First-principles data

Crystal; Space group; System; Functional; Result; expt.
SrTiF4; No. 141; -; r2SCAN+U; "density 4.27 g/cc; decomposition energy ΔEd (compound minus competing phases) 51 meV per atom"; -
GdCr3Ge2; No. 191; -; DFT (r2SCAN); "G-modulus 73.1 GPa; Young modulus 171 GPa"; -
NaAcSe2; R-3m; -; hybrid DFT (HSE06); calculated minimum vertical gap between the valence and conduction bands 3.55 eV; -
Tl3VS4; No. 217; -; r2SCAN+rVV10; calculated E_gap 2.11 eV; band gap = 1.8 eV
CsGa3; No. 119; -; DFT (r2SCAN); "density 5.45 g/cc; decomposition energy ΔEd (compound minus competing phases) -39 meV per atom; atomisation energy per atom 2.53 eV per atom"; -
ordered RbI1.5Br1.5; No. 31; -; G0W0@r2SCAN (with r2SCAN's spin-orbit coupling added); "calculated min. direct gap (G0W0, incl. SOC) 3.68 eV; calculated G0W0+SOC direct–fundamental gap difference 0.00 eV"; -
tetragonal MnCuAs; No. 129; compare: mixture; RPBE against the same mixture; RPBE formation energy with respect to the mixture of competing phases 72 meV per atom; -
LiTa2S4; No. 164; -; DFT (r2SCAN); heat of formation -1.35 eV per atom; -
NaAuO2; No. 12; -; DFT-PBE; heat of formation -0.78 eV per atom; -
RbLi2Sb; Fm-3m; -; r2SCAN+rVV10; heat of formation -0.55 eV per atom; -
CrPt3Zn2; No. 123; -; DFT-PBE; magnetic moment per atom 0.00 μ_B/atom; -
rock-salt CsCl; Fm-3m; -; optB86b-vdW; density 3.38 g/cc; density = 3.23 g/cm³ (halite type, high-temperature phase)
Na5In2Te6; No. 36; -; hybrid DFT (HSE06); calculated E_gap 1.71 eV; -
AgBiCr4O14; No. 79; -; DFT-PBE; calculated minimum vertical gap between the valence and conduction bands 1.98 eV; -
LiBeB3N4; No. 5; -; r2SCANh; heat of formation -1.22 eV per atom; -
K2MoCl4; No. 123; -; r2SCAN+rVV10; cell volume per atom 28.1 Å³/atom; -